Simulation summary

| Crystal | Space group | Theory | Remark | Result |
|---|---|---|---|---|
| calcium titanium tin oxide Ca2TiSnO6 | P4/mmm | MACE-MPA-0 (machine-learned potential) | - | elastic constant C44 82.16 GPa; highest zone-centre vibration of the computed cell 807.1 cm⁻¹; Poisson's ratio (Hill average) 0.269; longitudinal speed of sound in a polycrystal 8.034 km/s; transverse speed of sound in a polycrystal 4.514 km/s; elastic Debye temperature 642.9 K |
| intermetallic CoCu | P-6m2 | MEAM (force field) | - | elastic constant C44 52.08 GPa; Poisson's ratio (Hill average) 0.354; longitudinal speed of sound in a polycrystal 5.673 km/s; transverse speed of sound in a polycrystal 2.695 km/s; elastic Debye temperature 398.6 K |
| yttrium scandium nitride YScN2 | P4/mmm | SevenNet-l3i5 (machine-learned potential) | - | elastic constant C44 121.1 GPa; Poisson's ratio (Hill average) 0.228; longitudinal speed of sound in a polycrystal 8.102 km/s; transverse speed of sound in a polycrystal 4.808 km/s; elastic Debye temperature 668.6 K |
| intermetallic CoNiCu2Al6 | P3m1 | EAM (force field) | - | elastic constant C44 18.87 GPa |
| indium scandium oxide InSc3O6 | R3 | r2SCAN | - | elastic constant C44 83.70 GPa; highest zone-centre vibration of the computed cell 642.2 cm⁻¹; Poisson's ratio (Hill average) 0.308; longitudinal speed of sound in a polycrystal 7.847 km/s; transverse speed of sound in a polycrystal 4.134 km/s; elastic Debye temperature 601.9 K |
| intermetallic NiAgAl2 | R-3m | EAM (force field) | doubtful: it relaxed to a cell whose proportions differ from the given one's by over 8% | elastic constant C44 27.50 GPa; Poisson's ratio (Hill average) 0.352; longitudinal speed of sound in a polycrystal 5.032 km/s; transverse speed of sound in a polycrystal 2.404 km/s; elastic Debye temperature 322.9 K |
| La4Zr2SiO12 | R-3 | MACE-MPA-0 (machine-learned potential) | - | elastic constant C44 66.55 GPa; highest zone-centre vibration of the computed cell 709.5 cm⁻¹; Poisson's ratio (Hill average) 0.313; longitudinal speed of sound in a polycrystal 6.183 km/s; transverse speed of sound in a polycrystal 3.225 km/s; elastic Debye temperature 457.0 K |
| Sc2Ge2Se5 | P-3m1 | LDA | - | elastic constant C44 15.59 GPa |
| Li5Cl3Br2 | R-3m | PET-MAD-S 1.6+D3(BJ) (machine-learned potential) | - | elastic constant C44 22.43 GPa; Poisson's ratio (Hill average) 0.226; longitudinal speed of sound in a polycrystal 4.784 km/s; transverse speed of sound in a polycrystal 2.845 km/s; elastic Debye temperature 359.9 K |
| MgLu | P-6m2 | PET-MAD-S 1.6 (machine-learned potential) | - | elastic constant C44 17.88 GPa; Poisson's ratio (Hill average) 0.345; longitudinal speed of sound in a polycrystal 3.079 km/s; transverse speed of sound in a polycrystal 1.499 km/s; elastic Debye temperature 169.0 K |
| Zr5C2N3 | R-3m | PET-OMat-S (machine-learned potential) | - | elastic constant C44 155.6 GPa; Poisson's ratio (Hill average) 0.239 |
| Cs6OBr3Cl | R-3c | PBEsol | - | elastic constant C44 7.61 GPa; highest zone-centre vibration of the computed cell 219.2 cm⁻¹; energy of mixing from Cs6OCl4 and Cs6OBr4 in the R-3c structure -5.418 meV/atom; Poisson's ratio (Hill average) 0.257; longitudinal speed of sound in a polycrystal 2.304 km/s; transverse speed of sound in a polycrystal 1.318 km/s |
| aluminum vanadium carbide AlVC2 | R3m | PET-MAD-S 1.6+D3(BJ) (machine-learned potential) | - | elastic constant C44 57.11 GPa; Poisson's ratio (Hill average) 0.329; longitudinal speed of sound in a polycrystal 8.504 km/s; transverse speed of sound in a polycrystal 4.290 km/s; elastic Debye temperature 631.9 K |
| mercury zinc sulfide HgZn4S5 | R3m | Stillinger-Weber (force field) | - | elastic constant C44 21.28 GPa |
| intermetallic YPtCd | I4mm | PET-OMat-S (machine-learned potential) | - | elastic constant C44 24.70 GPa; Poisson's ratio (Hill average) 0.342; longitudinal speed of sound in a polycrystal 3.484 km/s; transverse speed of sound in a polycrystal 1.707 km/s; elastic Debye temperature 205.3 K |
| Ca2SbCl | P3m1 | PET-OMAD-S (machine-learned potential) | - | elastic constant C44 3.82 GPa; Poisson's ratio (Hill average) 0.371; longitudinal speed of sound in a polycrystal 3.709 km/s; transverse speed of sound in a polycrystal 1.679 km/s; elastic Debye temperature 176.1 K |
| tantalum molybdenum nitride TaMoN2 | P6_3/mmc | PET-OMAD-S (machine-learned potential) | - | elastic constant C44 243.2 GPa; Poisson's ratio (Hill average) 0.231 |
| zirconium iron sulfide Zr6FeS2 | P-62m | MACE-MPA-0 (machine-learned potential) | - | elastic constant C44 75.74 GPa; highest zone-centre vibration of the computed cell 256.9 cm⁻¹; Poisson's ratio (Hill average) 0.341; longitudinal speed of sound in a polycrystal 5.763 km/s; transverse speed of sound in a polycrystal 2.828 km/s; elastic Debye temperature 358.6 K |
| mercury zinc selenide HgZnSe2 | P6_3mc | PET-MAD-S 1.6 (machine-learned potential) | - | elastic constant C44 17.78 GPa; Poisson's ratio (Hill average) 0.334; longitudinal speed of sound in a polycrystal 3.400 km/s; transverse speed of sound in a polycrystal 1.696 km/s; elastic Debye temperature 191.0 K |
| Cd3HgSTe3 | R3m | PBEsol | - | elastic constant C44 12.53 GPa; Poisson's ratio (Hill average) 0.354; longitudinal speed of sound in a polycrystal 3.164 km/s; transverse speed of sound in a polycrystal 1.505 km/s; elastic Debye temperature 159.3 K |
| In2GaP2Sb | P3m1 | PET-OMAD-S (machine-learned potential) | - | elastic constant C44 22.63 GPa; Poisson's ratio (Hill average) 0.315; Vickers hardness (empirical estimate) 3.622 GPa |
| niobium tetratelluride (NbTe4) | P4/mcc | PBE | - | elastic constant C44 12.73 GPa; Poisson's ratio (Hill average) 0.244; longitudinal speed of sound in a polycrystal 3.017 km/s; transverse speed of sound in a polycrystal 1.756 km/s; elastic Debye temperature 185.9 K |
| intermetallic FeCo2Ni2 | I4/mmm | MEAM (force field) | - | elastic constant C44 147.7 GPa; Poisson's ratio (Hill average) 0.328; longitudinal speed of sound in a polycrystal 6.206 km/s; transverse speed of sound in a polycrystal 3.140 km/s; elastic Debye temperature 468.1 K |
| ScLaBiFeO6 | R3 | r2SCAN | not the ground state | elastic constant C44 59.31 GPa; largest spin moment on one atom 3.855 μB; energy of mixing from ScBi2FeO6 and ScLa2FeO6 in the R3 structure 6.908 meV/atom; Poisson's ratio (Hill average) 0.282; longitudinal speed of sound in a polycrystal 5.478 km/s; transverse speed of sound in a polycrystal 3.016 km/s |